Computed values

(11$\bar{2}$0) Cu$_{2}$Pt surface (P$\bar{3}$m1, trigonal), 5.3-Å-thick slab by EV93 -> E$_{vac}$ − E$_{F}$ 4.1 eV
(10$\bar{1}$0) Y$_{2}$BaS$_{3}$ surface (P$\bar{3}$m1, trigonal), 6.9-Å-thick slab by r²SCAN -> E$_{vac}$ − E$_{F}$ 3.7 eV
(10$\bar{1}$0) PbCuY surface (P6$_{3}$mc, hexagonal), 11.8-Å-thick slab by r2SCAN+rVV10 -> E$_{vac}$ − E$_{F}$ 4.5 eV
(010) Ta$_{2}$HfC$_{2}$ surface (Immm, orthorhombic), 8.6-Å-thick slab by vdW-DF3-opt1 -> E$_{vac}$ − E$_{F}$ 4.0 eV
(001) NiZrSi surface (I4/mmm, tetragonal), 12.9-Å-thick slab by PBEsol -> E$_{vac}$ − E$_{F}$ 3.0 eV
(110) IrVNbTi surface (F$\bar{4}$3m, cubic), 10.9-Å-thick slab by SOGGA -> E$_{vac}$ − E$_{F}$ 4.4 eV
(100) Rh$_{2}$CaSi$_{2}$ surface (I4/mmm, tetragonal), 8.1-Å-thick slab by r2SCAN+SOC -> E$_{vac}$ − E$_{F}$ 4.2 eV
(110) NiCoSi surface (Pnma, orthorhombic), 7.3-Å-thick slab by HSE06 (remark: doubtful) -> E$_{vac}$ − E$_{F}$ 4.6 eV
Fe3B2 (P4/mbm), (101) surface, 3.8 Å film by r²SCAN (remark: doubtful) -> E$_{vac}$ − E$_{F}$ 4.4 eV
(110) Cu$_{4}$Au$_{5}$Ge surface (P4/mmm, tetragonal), 4.4-Å-thick slab by HSE06 -> E$_{vac}$ − E$_{F}$ 4.8 eV
GaPd$_{2}$Y, film with its surfaces parallel to the (100) planes, approx. thickness 7 Å, Si instead of the outermost Ga by BEEF-vdW -> E$_{vac}$ − E$_{F}$ 4.5 eV
Ti3VCN3 (R3m), (11-20) surface, 7.4 Å film by vdW-DF-C09 -> E$_{vac}$ − E$_{F}$ 3.2 eV
(110) PdMn$_{2}$Hf$_{3}$ surface (P4/mmm, tetragonal), 6.7-Å-thick slab by r²SCAN -> E$_{vac}$ − E$_{F}$ 4.1 eV
Ba$_{2}$As, film with its surfaces parallel to the (100) planes, slab thickness of about 10 Å by r²SCAN -> E$_{vac}$ − E$_{F}$ 2.0 eV
AlCa$_{2}$F$_{8}$, film with its surfaces parallel to the (100) planes, ca. 13 Å thick, in the ordered crystal's own setting, outermost Ca sites occupied by Ba by optB88-vdW -> E$_{vac}$ − E$_{F}$ 6.3 eV
(010) GaNi$_{2}$S$_{3}$ surface (Cc, monoclinic), 10.8-Å-thick slab by r2SCAN+rVV10 -> E$_{vac}$ − E$_{F}$ 5.6 eV